When C_O with an additional H near the a-SiO<sub>2</sub>/a-InGaZnO<sub>4</sub> interface, model 2 (3.4 Å into the amorphous InGaZnO4 from interface 2) is calculated with hybrid DFT (HSE06) (remark: one site in one model; includes a wider rearrangement of the stack; an unsure charge correction; its depth differs with its charge; the passivant doesn't stay bonded at the defect; not checked against measurements), the H dissociation energy to interstitial H 5.0 Å into a-InGaZnO<sub>4</sub>, E<sub>F</sub> at the VBM of a-InGaZnO<sub>4</sub> is 0.11 eV and the H binding energy relative to interstitial H 5.0 Å into a-InGaZnO<sub>4</sub>, positive if bound, E<sub>F</sub> at midgap of a-InGaZnO<sub>4</sub> is 0.11 eV.